Computed values

BH₂OC(CH₃)(CHC(CH₃)(O)) adsorbed on the Mo (111) facet by optB88-vdW//rev-vdW-DF2 (remark: the same calculation in rev-vdW-DF2 missed its lab check on binding energies) => ΔG of adsorption at 200 °C and a pressure of 10 Pa, harmonic adsorbate model -1.56 eV, ΔG of adsorption at 300 °C and a pressure of 10 Pa, harmonic adsorbate model -1.26 eV, ΔG of adsorption at 400 °C and a pressure of 10 Pa, harmonic adsorbate model -0.96 eV
CO2 adsorbed on Ir(111) by r2SCAN+rVV10//rev-vdW-DF2 (remark: the same calculation in rev-vdW-DF2 missed its lab check on binding energies) => ΔG of adsorption at 200 °C and a pressure of 10 Pa, harmonic adsorbate model 0.68 eV, ΔG of adsorption at 300 °C and a pressure of 10 Pa, harmonic adsorbate model 0.87 eV, ΔG of adsorption at 400 °C and a pressure of 10 Pa, harmonic adsorbate model 1.05 eV
C2H6 adsorbed on Si-terminated IrSi(011) (axes b < a < c) by r2SCAN+rVV10//rev-vdW-DF2 (remark: the same calculation in rev-vdW-DF2 missed its lab check on binding energies) => ΔG of adsorption at 200 °C and a pressure of 10 Pa, harmonic adsorbate model 0.65 eV, ΔG of adsorption at 300 °C and a pressure of 10 Pa, harmonic adsorbate model 0.83 eV, ΔG of adsorption at 400 °C and a pressure of 10 Pa, harmonic adsorbate model 1.02 eV
Ir(EtCp)(cod) adsorbed on Al/Ir-terminated IrAl(110), cod: 1,5-cyclooctadiene by rev-vdW-DF2 (remark: this method missed its lab check on binding energies) => ΔG of adsorption at 200 °C and a pressure of 10 Pa, harmonic adsorbate model 0.40 eV, ΔG of adsorption at 300 °C and a pressure of 10 Pa, harmonic adsorbate model 0.69 eV, ΔG of adsorption at 400 °C and a pressure of 10 Pa, harmonic adsorbate model 0.97 eV
surface-bound Si₂H₆ on silicon-terminated Mo₃Si(110) by RPBE//rev-vdW-DF2 (remark: the same calculation in rev-vdW-DF2 missed its lab check on binding energies; an adsorbate has partly split) => ΔG of adsorption at 200 °C and a pressure of 10 Pa, harmonic adsorbate model 0.51 eV, ΔG of adsorption at 300 °C and a pressure of 10 Pa, harmonic adsorbate model 0.79 eV, ΔG of adsorption at 400 °C and a pressure of 10 Pa, harmonic adsorbate model 1.06 eV
SiCl4 adsorbed on Co(0001) by r2SCAN+rVV10//rev-vdW-DF2 (remark: the same calculation in rev-vdW-DF2 missed its lab check on binding energies) => ΔG of adsorption at 200 °C and a pressure of 10 Pa, harmonic adsorbate model 0.63 eV, ΔG of adsorption at 300 °C and a pressure of 10 Pa, harmonic adsorbate model 0.85 eV, ΔG of adsorption at 400 °C and a pressure of 10 Pa, harmonic adsorbate model 1.08 eV
adsorbed CH₄ on Al/Ni-terminated NiAl(110) by r2SCAN+rVV10//rev-vdW-DF2 (remark: the same calculation in rev-vdW-DF2 missed its lab check on binding energies) => ΔG of adsorption at 200 °C and a pressure of 10 Pa, harmonic adsorbate model 0.69 eV, ΔG of adsorption at 300 °C and a pressure of 10 Pa, harmonic adsorbate model 0.84 eV, ΔG of adsorption at 400 °C and a pressure of 10 Pa, harmonic adsorbate model 0.99 eV
CH₃NH₂ on Si-terminated tetragonal MoSi₂(112) by r2SCAN+rVV10//rev-vdW-DF2 (remark: the same calculation in rev-vdW-DF2 missed its lab check on binding energies) => ΔG of adsorption at 200 °C and a pressure of 10 Pa, harmonic adsorbate model -0.14 eV, ΔG of adsorption at 300 °C and a pressure of 10 Pa, harmonic adsorbate model 0.10 eV, ΔG of adsorption at 400 °C and a pressure of 10 Pa, harmonic adsorbate model 0.34 eV
Cu(111) with adsorbed (CH₃)₂NNH₂ by r2SCAN+rVV10//rev-vdW-DF2 (remark: the same calculation in rev-vdW-DF2 missed its lab check on binding energies) => ΔG of adsorption at 200 °C and a pressure of 10 Pa, harmonic adsorbate model 0.15 eV, ΔG of adsorption at 300 °C and a pressure of 10 Pa, harmonic adsorbate model 0.41 eV, ΔG of adsorption at 400 °C and a pressure of 10 Pa, harmonic adsorbate model 0.67 eV
surface-bound SiClF₃ on silicon-terminated NbSi₂(101̄2) by r2SCAN+rVV10//rev-vdW-DF2 (remark: the same calculation in rev-vdW-DF2 missed its lab check on binding energies) => ΔG of adsorption at 200 °C and a pressure of 10 Pa, harmonic adsorbate model 0.85 eV, ΔG of adsorption at 300 °C and a pressure of 10 Pa, harmonic adsorbate model 1.08 eV, ΔG of adsorption at 400 °C and a pressure of 10 Pa, harmonic adsorbate model 1.30 eV
Al(CH3CH(CH2)CH3)2(acac) adsorbed on Al-terminated θ-CuAl2(001), acac: acetylacetonate by optB88-vdW//rev-vdW-DF2 (remark: the same calculation in rev-vdW-DF2 missed its lab check on binding energies) => ΔG of adsorption at 200 °C and a pressure of 10 Pa, harmonic adsorbate model -0.64 eV, ΔG of adsorption at 300 °C and a pressure of 10 Pa, harmonic adsorbate model -0.29 eV, ΔG of adsorption at 400 °C and a pressure of 10 Pa, harmonic adsorbate model 0.06 eV
WOF₄ on Si-terminated tetragonal WSi₂(112) by rev-vdW-DF2 (remark: this method missed its lab check on binding energies) => ΔG of adsorption at 200 °C and a pressure of 10 Pa, harmonic adsorbate model 0.67 eV, ΔG of adsorption at 300 °C and a pressure of 10 Pa, harmonic adsorbate model 0.92 eV, ΔG of adsorption at 400 °C and a pressure of 10 Pa, harmonic adsorbate model 1.16 eV